Crystal & Space group & System & Functional & Remark & Result & expt. \\
\hline
Si & Ia-3 & +3% uniaxial strain along [001] & MACE-MPA-0 (machine-learned potential) & without LO-TO splitting & highest zone-center phonon frequency 320 cm-1 & unstrained Si (Fd-3m): highest zone-centre phonon = 520 cm⁻¹ (Raman scattering) \\
Hf2CuGa & Amm2 & - & HISS & - & density of states within about 0.2 eV of the Fermi level 0.548 states/eV per atom; mean Fermi velocity 5.127 10⁵ m/s & - \\
orthorhombic Na$_3$PSe$_4$ & Pmn2$_1$, #31 & - & r²SCAN & - & formation energy -0.84 eV/atom & - \\
orthorhombic Rb$_4$K$_2$Au$_4$BrCl & Imm2, #44 & - & r²SCAN & - & mean electronic relative permittivity 4.412; long-wavelength refractive index (mean over directions) 2.100 & - \\